DFT results

Calculations on Zn on Sn's site next to interstitial H in rutile SnO2 (P42/mnm) (charge 0, spin 1/2, about C1 symmetry, nucleus: Sn with 6 O at 2.05 to 2.08 Å, 4.85 Å from the atom with the most spin) with HSE06 hybrid DFT (remark: the isotropic part lacks core polarization) yield a Fermi contact term of the ¹¹⁹Sn hyperfine interaction of 12.3 MHz and an anisotropic part (A∥ − a)/2 of the ¹¹⁹Sn hyperfine interaction of -1.06 MHz.